DFT results

Compound & Symmetry & Case & Theory & Remark & Result \\
\hline
elementary step CH$_{3}$CCH* + * → CH$_{3}$CC* + H* on Mo(321) & - & - & rev-vdW-DF2 & - & C-H distance in the transition state (breaking bond) 1.52 Å; magnitude of the transition state's imaginary frequency (rigid slab) 1006 cm-1; net Bader charge on the adsorbate in the transition state -1.44 e; zero-point correction to the forward barrier -0.15 eV \\
amorphous Al$_{2}$O$_{3}$ surface with an OH density of 7.2 nm⁻² & - & reaction O-H* + InMe3 → O-InMe2* + CH4 (InMe3 = trimethylindium), simulation cell cross-section 1.11 nm² & rev-vdW-DF2//r2SCAN+rVV10 & r2SCAN+rVV10 missed its lab check on barriers; includes a surface proton's move; one patch of a glass that a learned potential made; the slab has a lower form & activation barrier (from the adsorbed state) 0.35 eV \\
gaseous Sn(CF3) & - & name: (trifluoromethyl)tin & ωB97X-D3(BJ) & - & Sn-C distance 2.253 Å \\
bare Si0.5Ge0.5(100), with buckled dimers (p(2×2)) & - & reaction GeH4 → GeH3* + H*, 1.22 nm² cell & r2SCAN+rVV10 & one random arrangement of the alloy & Ge-Ge distance at the transition state (a bond that the reaction forms) 3.01 Å; H-Si distance at the transition state (a bond that the reaction forms) 1.69 Å; Ge-H distance at the transition state (a bond that the reaction breaks) 1.79 Å; lower bound on the transition state's imaginary frequency 179 cm-1; zero-point correction to the transition-state energy (relative to the separated reactants) -0.03 eV \\
ruthenium aluminide & Pm-3m, no. 221 & randomly distributed substitutional Cu on Ru sites, Ru-site fraction 6%, overall site fraction 2.8/100 & DFT (PBEsol) & - & root-mean-square displacement of the atoms from their lattice sites 0.04 Å; largest principal strain against the perfect crystal at equal volume (in any cell, uncertain by up to 2 points) 0.2 % \\
the reaction cyclo[CCCH2CH2CCHCH2CH2]* → cyclo[CCCH2CH2CCCH2CH2]* + H* on Ir(211) & - & - & harmonic transition-state theory on r2SCAN+rVV10//rev-vdW-DF2 & the same calculation in rev-vdW-DF2 missed its lab check on barriers; a much lower path may exist & log10 of the forward rate constant in s⁻¹ (200 °C) 0.4; log10 of the forward rate constant in s⁻¹ (300 °C) 2.8; log10 of the forward rate constant in s⁻¹ (400 °C) 4.5; log10 of the backward rate constant in s⁻¹ (300 °C, per site at unit coverages) 0.7 \\
the gas-phase reaction WHF3 → WF2 + HF & - & - & ωB97M(2)//PBE0-D3(BJ) & not checked against measurements & activation enthalpy at 298 K (one step) 275.5 kJ/mol \\
monoclinic P21/c HfO$_{2}$ doped with 6.25% Ti on the cation sites & - & epitaxially strained to the (111) plane of the polar phase at -2% biaxial strain, in its own lowest-energy orientation, single Hf$_{30}$Ti$_{2}$O$_{64}$ SQS & r2SCAN+rVV10 & not checked against measurements; the monoclinic phase is strongly distorted & calculated band gap (counting any defect levels) 3.68 eV \\
Ta & Im-3m & Ag migration by the interstitial mechanism & optB86b-vdW on r2SCAN geometries & not checked against measurements & solution energy at the highest saddle (against bulk Ag) 5.54 eV \\
gaseous [Ta(OMe)5]2 & - & - & PBE0-D3(BJ) & - & dipole moment 0.71 D; HOMO energy -7.32 eV; calculated HOMO-LUMO gap 6.98 eV; zero-point energy 1107.6 kJ/mol; standard entropy at 298 K 919 J/(mol K); harmonic wavenumber of the strongest infrared band 1196 cm-1 \\
niobium cluster (n = 4) on a bare TiN(100) substrate & - & adsorbed without reacting with the surface & r2SCAN+rVV10 & this method missed its lab check; a much lower form may have been missed & energy of the heaped or upright form less the flat-lying form 4.10 eV \\
W2B & I4/mcm & - & r2SCAN+rVV10//rev-vdW-DF2 & not checked against measurements & harmonic enthalpy of formation at 298 K -0.284 eV/atom \\
initially bare AlN(10-10), after adsorbing 4.3 H per nm² & - & 0.93 nm² cell & r2SCAN+rVV10 & from a provisional projection & mean ICOHP of the intact back bonds to N before the modification (surface Al bonded to 1 H of the added atoms) -6.41 eV; mean ICOHP of the intact back bonds to N after the modification (surface Al bonded to 1 H of the added atoms) -5.17 eV \\
N on S's site in free-standing monolayer MoS2 (2H) under 2% biaxial compression & - & - & HSE06 hybrid DFT & - & most stable charge with Fermi level in mid gap -1 e; highest stable charge 0.00 e; lowest stable charge -1 e \\
silicon & - & ruthenium in an interstitial position (Ru$_{i}$) & DD-RSH-CAM & - & distance from the Ru atom to its nearest neighbour, Si (charge +1) 2.41 Å; distance from the Ru atom to its nearest neighbour, Si (charge 0) 2.41 Å \\
the reaction Si3H8* → SiH3SiH2SiH2* + H* on Ni/Si-terminated NiSi(111) precovered with 2.6 Si per nm² & - & 1.16 nm² cell & optB88-vdW//rev-vdW-DF2 & the same calculation in rev-vdW-DF2 missed its lab check on clean surfaces' barriers; it binds differently on the clean surface & energy of the transition state less that on the clean surface, both relative to the gas 0.44 eV \\
amorphous InGaZnO_x (In/Ga/Zn molar ratio 1/3/6) & - & O atom (bonded to 2 In, 1 Ga and 1 Zn; 3.03 Å from the defect) at an O vacancy holding one H (charge +1; as H on metal; the missing O was bonded to 1 In, 2 Ga and 1 Zn; nearest metals Ga at 1.8 Å, Zn at 1.9 Å, In at 2.6 Å, Ga at 2.9 Å and Ga at 3.3 Å) & r2SCAN meta-GGA & such values missed their lab check; a learned potential made the glass; includes a lasting rearrangement of the glass; the sign means little, as η is near 1 & quadrupole coupling C_Q of ¹⁷O 4.17 MHz; field-gradient asymmetry η 0.97 \\
borophosphosilicate glass with a 3:2:14 molar ratio of boron to phosphorus to silicon (model composition Si$_{28}$B$_{6}$P$_{4}$O$_{75}$) & - & reaction B-O + H2 → B-H + H-O of one molecule with one B-O bond, at a representative 1.35 Å B–O bond, attacked B coordinated by 3 O, leaving O by 1 B and 1 Si, B–O–Si angle 142° & transition-state theory on r2SCAN+rVV10 & not checked against measurements; the glass is a bond-switching model; may be several orders of magnitude too high; no tunnelling or back reaction & log10 of the rate constant in s⁻¹ (once the molecule is beside the bond, 25 °C) -26.5; log10 of the rate per bond in s⁻¹ (in equilibrium with the gas at 1 bar, 25 °C) -29.7 \\
amorphous InGaZnO$_{4}$ quenched at 3 K/ps & - & In atom (neighbours O at 2.10, 2.11, 2.17, 2.17 and 2.35 Å; H at 2.17 Å; nearest metal Zn at 3.08 Å; 2.17 Å from the defect) at an O vacancy holding one H (charge 0; as H on metal; the missing O was bonded to 2 In, 1 Ga and 1 Zn; nearest metals Zn at 1.9 Å, Ga at 1.9 Å, In at 2.0 Å, In at 2.4 Å and Zn at 3.2 Å) & r2SCAN meta-GGA & not checked against measurements; a learned potential made the glass; it may ionize in a larger cell; this method's Ga and In couplings were 30 to 70% too small in two measured radicals; the isotropic part lacks core polarization; this form is never the stable one in HSE06 & isotropic ¹¹⁵In hyperfine coupling 96.0 MHz; principal ¹¹⁵In hyperfine value (smallest in size) 86.0 MHz; principal ¹¹⁵In hyperfine value (middle in size) 89.0 MHz; principal ¹¹⁵In hyperfine value (largest in size) 112 MHz \\
CuAu-ordered GaAlAs2 & P-4m2 & Rh on Ga's site, an ordered alloy & DD-RSH-CAM & - & emission width at 300 K (electron capture at charge 0) 0.23 eV \\
the gas-phase ion-pair formation e⁻ + SiH2(NCO) → SiH(NCO)⁺ + H⁻ + e⁻ & - & - & PBE0-D3(BJ)//ωB97X-D3(BJ) & not checked against measurements & thermochemical threshold energy at 0 K 10.69 eV \\
clean Pt(111) & - & tetrakis(dimethylamido)hafnium adsorbed on a full inhibitor layer of 3-hexyne (bound by hexyne → C6H9* + ½ H2; 3.0 per nm²), simulation cell cross-section 1.67 nm² & r2SCAN+rVV10 & not checked against measurements & molecular adsorption energy (negative if bound) -0.78 eV \\
(101) surface of α-cristobalite SiO$_{2}$ with a single-silanol density of 4.9 nm⁻² & - & C atom (in C9H16HfN2; bonded to 3 H and N; one of 3 alike) of the adsorbed product of the step O-Hf(C5H5)(NMe2)2* + H → O-Hf(C5H5)(NMe2)(NMeCH2)* + H2 (earlier: HfCp(NMe2)3 binds at O-H and loses NMe2 as HNMe2), adsorbate coverage of 0.61 per nm² & r2SCAN ΔSCF on r2SCAN+rVV10 geometries & its lab check passed, but had no case like this; the product may have lower forms & core-level C 1s binding energy (from the vacuum level of the adsorbate-free surface, calibrated to one measured line) 291.11 eV \\
MoOCl4 adsorbed on Si-terminated tetragonal MoSi2(112) & - & - & optB88-vdW//rev-vdW-DF2 & the same calculation in rev-vdW-DF2 missed its lab check; the surface itself rearranges & adsorption energy (negative if bound) -2.97 eV; formation energy (against Mo(s), HCl(g), H2O(g) and H2(g)) -4.12 eV \\